YCuGa3 (space group I-4m2), (112) surface / the study of adsorption in HSE06 (starting from r²SCAN's structures) / sulfur adsorption energy calculated with the HSE06 hybrid functional: -1.497 eV
Cu3Sc (space group Pm-3m), (100) face / the study of adsorption in HSE06 (starting from r²SCAN's structures) / sulfur adsorption energy calculated with the HSE06 hybrid functional: -2.973 eV